PBE+D3(BJ) gives 1T-TiSe2 (P-3m1) (-0.75% biaxial strain in the (0001) plane) a lattice strain perpendicular to the (0001) planes of 0.406 %.